crystal, space group, system, functional, remark, surface energy referenced to the bulk and molecular H₂ [J/m2]
Ge-III, -, "(001) face, d_slab = 5.3 Å, hydrogen termination", PET-OMat-S (machine-learned potential), -, 0.342
rhombohedral SiGe, "R-3m, #166", "(0001) face, d_slab = 19.4 Å, hydrogen termination", DFT (r2SCAN), doubtful: it includes the strain energy of another functional's geometry, 0.287